## BaIn2F8 (C2/m)
r2SCAN meta-GGA results
cell volume per atom: 12.9 Å^3/atom

## HfPd3 (Pm-3m)
r2SCAN meta-GGA results
Hf–Pd nearest-neighbor distance: 2.82 Å

## Ru5AuAl6 (Immm)
r2SCAN meta-GGA results
mean interband ε″ (800–2500 nm): 25

## Zn$_{2}$Ge$_{2}$AsP$_{3}$ (C2, no. 5)
r2SCAN meta-GGA results
C46: 0.1 GPa

## ScTi2Se4 (C2/m)
r2SCAN meta-GGA results
total magnetic moment per atom: 0.00 μ_B/atom

## Y$_{2}$MgIr$_{4}$Si$_{3}$ (P$\bar{4}$m2, no. 115)
r2SCAN meta-GGA results
remark: metallic, and in good metals electrons carry most of the heat
B/G ratio: 3.29
longitudinal speed of sound: 4.83 km s⁻¹
transverse elastic wave velocity v$_{t}$: 2.25 km s⁻¹
average sound velocity: 2.53 km s⁻¹
Debye temperature (Θ$_{D}$): 293 K
minimal lattice thermal conductivity (k$_{min}$): 0.78 W m⁻¹ K⁻¹

## AcMg$_{2}$VN$_{4}$ (Pmn2$_{1}$, no. 31)
r2SCAN shifted to the HSE06 gap results
refractive index extrapolated to infinite wavelength: 2.41
ε$_{inf}$: 5.80
refractive index at a wavelength of 589 nm: 2.53
long-wavelength Δn: 0.059
birefringence at 589 nm: 0.068
Abbe no.: 15

## La$_{2}$PdAu$_{3}$In$_{4}$ (P$\bar{4}$m2, no. 115)
r2SCAN meta-GGA results
plasma frequency ω$_{p}$: 4.40 eV
RMS Fermi velocity: 5.58 ×10⁵ m/s
product of resistivity and mean free path: 14.9 ×10⁻¹⁶ Ω m²
smallest intraband plasma frequency: 3.82 eV
ω$_{p}$,max: 4.67 eV
ρλ product along the best axis: 12.8 ×10⁻¹⁶ Ω m²

## RbGaTe$_{2}$ (I4/mcm, no. 140)
r2SCAN+rVV10 results
Rb 4p PDOS per atom integrated over occupied states: 6.0
occupied Rb 4p band centre relative to the VBM: -11.09 eV
Ga 4s PDOS per atom integrated over occupied states: 1.1
occupied Ga 4s band centre relative to the VBM: -6.30 eV
Ga 4p PDOS per atom integrated over occupied states: 1.9
Te 5s PDOS per atom integrated over occupied states: 1.7

## MnAuF$_{6}$ (C2/c, no. 15)
r2SCAN+U results
mean Mn Bader volume: 6.4 Å³
mean Au Bader volume: 18.4 Å³
mean F Bader volume: 13.8 Å³

## La$_{2}$Pd$_{4}$ZnAs$_{3}$ (P$\bar{4}$m2, no. 115)
r2SCAN meta-GGA results
C11: 168 GPa
C12: 65.7 GPa
C13: 101 GPa
C33: 149 GPa
C44: 40.7 GPa
C66: 26.5 GPa

## TiTaAlC (P-3m1)
r2SCAN meta-GGA results
colour parameter L*: 72
colour parameter a*: 5
CIE b*: 0.00
chroma in the CIE L*a*b* colour space: 5